DFT results

Compound; Case; Method; Remark; Sb 3d binding energy shift relative to defect-free bulk in the initial-state approximation (single atom 3.7 Å from the defect centre) [eV]; Ga 2p binding energy shift relative to defect-free bulk in the initial-state approximation (single atom 3.8 Å from the defect centre) [eV]; Ga 2p binding energy shift relative to defect-free bulk in the initial-state approximation (single atom 4.1 Å from the defect centre) [eV]; Ga 2p binding energy shift relative to defect-free bulk in the initial-state approximation (single atom 4.4 Å from the defect centre) [eV]; Sb 3d binding energy shift relative to defect-free bulk in the initial-state approximation (single atom 4.8 Å from the defect centre) [eV]; Sb 3d binding energy shift relative to defect-free bulk in the initial-state approximation (single atom 5.5 Å from the defect centre) [eV]
gallium(III) antimonide (GaSb); V_Sb-Ga_Sb complex, charge -1; r2SCAN; "such values missed their lab check, which had only other elements; one k-point can split like atoms by about 0.3 eV"; -0.12; 0.43; 0.28; -0.57; -0.29; -0.14